DFT results

Ta6Fe5Ru (Cmmm, no. 65)
functional: DFT (r2SCAN)
nearest-neighbour bond length d(Ta–Fe): 2.64 Å
nearest-neighbour bond length d(Ta–Ru): 2.69 Å

CrPO4·H2O (C2/c, no. 15)
functional: r2SCAN+U
average Cr Bader charge: 1.97 e
average H Bader charge: 0.67 e
average P Bader charge: 3.89 e
average O Bader charge: -1.44 e

ScZrCr4 (I-4m2, no. 119)
functional: DFT (r2SCAN)
d ln μ/d ln V of the magnetic moment μ: 1.40
incompressibility K: 70.4 GPa

Na2SnSe3 (C2/m, no. 12)
functional: r2SCAN+rVV10
nearest-neighbour bond length d(Sn–Se): 2.71 Å
nearest-neighbour bond length d(Na–Se): 2.87 Å

Ca5Ag3 (I4/mcm, no. 140)
functional: DFT (r2SCAN)
volume-normalized absorption cross section of a small nanosphere in water (400–700 nm): 54 μm²/μm³
volume-normalized absorption cross section of a small nanosphere in water (700–1350 nm): 4.4 μm²/μm³

K2CdZr(C2O4)4·8H2O (I-4, no. 82)
functional: r2SCAN+rVV10
n(H 1s) per atom summed over filled states: 0.4
occupied H 1s band centre relative to the VBM: -6.27 eV
n(C 2p) per atom summed over filled states: 1.9
occupied C 2p band centre relative to the VBM: -6.41 eV
n(O 2p) per atom summed over filled states: 4.8
occupied O 2p band centre relative to the VBM: -3.22 eV

C27H34N6RuSi3 (R3, no. 146)
functional: hybrid DFT (HSE06)
calculated bandgap energy: 3.76 eV

La2PtSn2 (C2/m, no. 12)
functional: DFT (r2SCAN)
DOS at EF with SOC: 0.63 per eV per atom

TiIrCu (Cmcm, no. 63)
functional: DFT (r2SCAN)
n(Ti 3d) per atom summed over filled states: 2.8
band center ε_3d − EF of occupied Ti states: -2.30 eV
n(Ir 5d) per atom summed over filled states: 8.1
band center ε_5d − EF of occupied Ir states: -3.12 eV
n(Cu 3d) per atom summed over filled states: 9.7
band center ε_3d − EF of occupied Cu states: -3.10 eV

Ca3RuGa3 (C2/m, no. 12)
functional: DFT (r2SCAN)
real permittivity ε′ at 633 nm: -1.7
imaginary permittivity ε″ at 633 nm: 15

Co2Ge3Se3 (R-3, no. 148)
functional: DFT (r2SCAN)
heat of formation: -0.32 eV/atom

Tl3Pm2YSe6 (C2/m, no. 12)
functional: r2SCAN+rVV10
nearest-neighbour bond length d(Y–Se): 2.88 Å
nearest-neighbour bond length d(Pm–Se): 2.94 Å
nearest-neighbour bond length d(Tl–Se): 3.28 Å

Ta3Mo2Ir (Cmmm)
functional: DFT (r2SCAN)
calculated bandgap energy: 0.00 eV

Li5InO4 (P2/m, no. 10)
functional: DFT (r2SCAN)
heat of formation: -1.97 eV/atom

CaZr4Rh5 (P4/mmm)
functional: DFT (r2SCAN)
real permittivity ε′ at 633 nm: -2.1
imaginary permittivity ε″ at 633 nm: 12

RbBiGeS4 (P21/c, no. 14)
functional: r2SCAN+rVV10
average QTAIM atomic volume of Rb: 28.4 Å3
average QTAIM atomic volume of Bi: 22.0 Å3
average QTAIM atomic volume of Ge: 12.3 Å3
average QTAIM atomic volume of S: 31.4 Å3

Sc6AuP2Se3 (C2/m, no. 12)
functional: DFT (r2SCAN)
imaginary dielectric function ε2 (interband only) at 0.5 eV: 54
imaginary dielectric function ε2 (interband only) at 0.75 eV: 31
imaginary dielectric function ε2 (interband only) at 1 eV: 24
imaginary dielectric function ε2 (interband only) at 1.25 eV: 14
imaginary dielectric function ε2 (interband only) at 1.5 eV: 8.7
imaginary dielectric function ε2 (interband only) at 2 eV: 6.5

Hf2Co2Ni5 (C2/m, no. 12)
functional: DFT (r2SCAN)
46 component of the elastic stiffness tensor in Voigt notation: 10.1 GPa

Ca2Ag4Zn5 (Fmmm, no. 69)
functional: DFT (r2SCAN)
imaginary dielectric function ε2 (interband only) at 0.5 eV: 79
imaginary dielectric function ε2 (interband only) at 0.75 eV: 52
imaginary dielectric function ε2 (interband only) at 1 eV: 29
imaginary dielectric function ε2 (interband only) at 1.25 eV: 18
imaginary dielectric function ε2 (interband only) at 1.5 eV: 17
imaginary dielectric function ε2 (interband only) at 2 eV: 13

LiMgAsO4 (Pnma, no. 62)
functional: DFT (r2SCAN)
hole mass along the b-axis: 1.8 m_0
hole effective mass along [100]: 3.7 m_0
mh* (∥ c): 7.6 m_0

CsTlCrCl6 (P312, no. 149)
functional: r2SCAN+U+rVV10
electron density-of-states effective mass: 1.4 m_0
effective density of states in the conduction band at room temperature: 4e+19 cm^-3
energy of the next same-spin conduction band above the lowest conduction band: 1.18 eV
ΔE from CBM to opposite-spin CBM: 2.46 eV
mh*: 22 m_0
DOS effective mass m*_DOS (holes): 13 m_0

Au4Al2Sn (R-3m, no. 166)
functional: DFT (r2SCAN)
average QTAIM atomic volume of Au: 24.7 Å3
average QTAIM atomic volume of Al: 6.5 Å3
average QTAIM atomic volume of Sn: 22.8 Å3

Cs3H2Br (P-3m1, no. 164)
functional: r2SCAN+rVV10
splitting of the top two valence bands: 0.38 eV

La2Ir3GaAl4 (P-4m2, no. 115)
functional: DFT (r2SCAN)
volume: 19.2 Å³/atom

V3Ru2 (P4/mmm)
functional: DFT (r2SCAN)
heat of formation: -0.32 eV/atom

Ti4ZnAl5 (P4/m, no. 83)
functional: DFT (r2SCAN)
intensity reflection coefficient at 450 nm: 48 %
intensity reflection coefficient at 550 nm: 52 %
intensity reflection coefficient at 633 nm: 54 %
intensity reflection coefficient at 650 nm: 54 %

Cs2HfS3 (Cmcm, no. 63)
functional: r2SCAN+rVV10
conduction-band effective mass along c: 0.28 m_0
electron effective mass along [100]: 2.2 m_0
b-axis electron effective mass: 8.4 m_0

Ni13Rh2 (P-1)
functional: DFT (r2SCAN)
average Ni Bader charge: 0.05 e
average Rh Bader charge: -0.30 e

LaCu9Si4 (I4/mcm)
functional: DFT (r2SCAN)
volume-normalized absorption cross section of a small nanosphere in water (400–700 nm): 13 μm²/μm³
volume-normalized absorption cross section of a small nanosphere in water (700–1350 nm): 4.2 μm²/μm³

NaAc(TeO3)2 (C2/c, no. 15)
functional: DFT (r2SCAN)
volume: 17.7 Å³/atom

Ca2Pd3CuAs4 (P-4m2, no. 115)
functional: DFT (r2SCAN)
resistivity × MFP, worst axis: 34.6 ×10⁻¹⁶ Ω m²

LaAu6In (Pmm2, no. 25)
functional: DFT (r2SCAN)
DOS at the Fermi level: 0.36 per eV per atom